Relaxed structures from a DFT study of the aqueous cleavage of the Si-O bond of SiH3-OH by water; 3 further explicit waters

They can include metastable forms and fragments. Learned potentials proposed many of the starting structures.

The reactants' complex (12 H, 5 O and 1 Si atoms, singlet), relaxed in B3LYP-D4 in a continuum of water:
18
pbc="F F F"
Si -3.068 -0.224 -0.46
O -1.439 0.012 -0.304
O 0.263 -1.869 -1.029
O 2.718 -1.145 -0.137
O 2.511 1.329 0.988
O -0.131 2.022 0.995
H -3.514 -1.422 0.298
H -3.452 -0.399 -1.885
H -3.721 0.986 0.089
H -0.799 -0.704 -0.597
H 0.335 -1.943 -1.993
H 1.174 -1.62 -0.716
H 3.046 -1.734 0.561
H 2.97 2.005 0.467
H 2.662 -0.249 0.285
H 1.559 1.607 0.991
H -0.481 2.051 1.899
H -0.634 1.297 0.549

The products' complex (12 H, 5 O and 1 Si atoms, singlet), relaxed in B3LYP-D4 in a continuum of water:
18
pbc="F F F"
Si 1.96 1.712 1.7
O -2.604 -0.397 -1.331
O -0.795 -2.418 -1.604
O 1.372 -1.793 -0.062
O 1.017 0.804 0.69
O -1.412 1.609 0.047
H 2.3 3.021 1.086
H 3.198 0.932 1.928
H 1.278 1.961 2.996
H -1.962 -1.146 -1.436
H -0.471 -2.503 -2.514
H -3.363 -0.777 -0.862
H 1.258 -0.861 0.249
H -1.87 0.889 -0.462
H 0.099 1.128 0.438
H 1.384 -2.328 0.746
H -1.397 2.374 -0.548
H 0.007 -2.207 -1.061

An intermediate (12 H, 5 O and 1 Si atoms, singlet), relaxed in B3LYP-D4 in a continuum of water:
18
pbc="F F F"
Si -0.412 0.353 1.526
O -0.046 -1.417 1.906
O -0.401 1.698 -1.665
O -0.866 2.023 0.877
O 0.578 -2.292 -0.472
O 0.836 -0.42 -2.113
H 1.02 0.583 1.149
H -1.462 -0.171 0.609
H -0.76 0.693 2.937
H 0.702 -1.534 2.511
H -1.26 1.68 -2.116
H 0.293 0.471 -1.885
H -0.315 2.738 1.232
H -0.604 1.882 -0.682
H 0.34 -2.01 0.477
H -0.13 -2.89 -0.759
H 0.703 -1.191 -1.393
H 1.783 -0.197 -2.14
